Computed values

hexagonal Sc-Au-Ga compound ScAuGa in P-62m by DFT (PBEsol) -> N(E) within ~0.2 eV of EF 0.242 states/eV per atom, energy relative to the P-6m2 phase -26.52 meV per atom
trigonal TiPt2S2Se4 in P3m1, pressurized to 0.5 GPa by rVV10 -> N(E) within ~0.2 eV of EF 0.319 states/eV per atom, isotropic shear modulus μ (Hill approximation) 28.12 GPa, aggregate Young's modulus Y (VRH) 71.39 GPa, C11 142.4 GPa, C12 47.27 GPa, C13 29.94 GPa
monoclinic Os-Ru-Rh compound OsRuRh8 in P2/m, (100) biaxial strain, ε∥ = -3%, ε⊥ = 0 by DFT (PBEsol) (remark: doubtful: the average over energy may be far from the value at the Fermi level itself, and can even change the other way) -> N(E) within ~0.2 eV of EF 1.043 states/eV per atom
trigonal ordered GeS1.5Te0.5 in P3m1, lattice parameters set to Sn2S3Te values by SCAN -> N(E) within ~0.2 eV of EF 0.306 states/eV per atom
rhombohedral tantalum tin sulfide (TaSn2S6) in R-3, lattice parameters set to VSn2S6 values by DFT (LDA) -> N(E) within ~0.2 eV of EF 0.211 states/eV per atom
tetragonal lanthanum yttrium oxide (La2YO2) in I4/mmm by optPBE-vdW -> N(E) within ~0.2 eV of EF 1.276 states/eV per atom
orthorhombic calcium copper oxide (CaCuO2) in Cmmm, under uniaxial strain of +1% in the [001] direction by DFT (r2SCAN) -> N(E) within ~0.2 eV of EF 0.272 states/eV per atom, energy difference ΔE with respect to the unstrained lattice 0.695 meV per atom, stress along the uniaxial loading direction (positive for tension) 1.906 GPa
tetragonal Cr-Ir compound Cr8Ir in I4/mmm, under uniaxial strain of -1.5% in the [001] direction by DFT (r2SCAN) -> N(E) within ~0.2 eV of EF 0.908 states/eV per atom, stress along the uniaxial loading direction (positive for tension) -7.026 GPa
tetragonal Ta-Mo-Co-Al compound TaMoCo4Al2 in P4/mmm, (001)-plane biaxial strain: -1.5% by MGGAC -> N(E) within ~0.2 eV of EF 0.269 states/eV per atom, spin polarization ratio near the Fermi energy 94.06 %, highest spin magnetic moment among all atomic sites 1.300 μB
tetragonal Ag-Cu compound AgCu in P4/mmm, uniaxial [100] strain of +2%, laterally clamped by DFT (r2SCAN) -> N(E) within ~0.2 eV of EF 0.277 states/eV per atom, energy difference ΔE with respect to the unstrained lattice 3.030 meV per atom, stress along the uniaxial loading direction (positive for tension) 3.512 GPa
hexagonal barium lithium silicide (BaLiSi) in P63/mmc, lattice parameters set to BaZnSi values by DFT (PBEsol) -> N(E) within ~0.2 eV of EF 0.920 states/eV per atom
rhombohedral indium selenide (In3Se4) in R-3m, under uniaxial strain of -1.2% in the [1-100] direction by HSE06+D3(BJ) -> N(E) within ~0.2 eV of EF 0.147 states/eV per atom, energy difference ΔE with respect to the unstrained lattice 0.782 meV per atom, stress along the uniaxial loading direction (positive for tension) -0.966 GPa
tetragonal Sc-Rh-In compound ScRhIn5 in P4/mmm by DFT (PBEsol) -> N(E) within ~0.2 eV of EF 0.325 states/eV per atom
Pt4CuAl3 in Pmmm, at 1.5 GPa by hybrid DFT (HSE06) -> N(E) within ~0.2 eV of EF 0.195 states/eV per atom
rock-salt LuBi in Fm-3m, -1% uniaxial strain along [001] by rev-vdW-DF2 -> N(E) within ~0.2 eV of EF 0.149 states/eV per atom, energy difference ΔE with respect to the unstrained lattice 1.290 meV per atom, stress along the uniaxial loading direction (positive for tension) -1.449 GPa
hexagonal tantalum molybdenum carbide (TaMoC2) in P-6m2 by hybrid DFT (HSE06) -> N(E) within ~0.2 eV of EF 0.367 states/eV per atom, Fermi velocity averaged over the Fermi surface 5.045 10⁵ m/s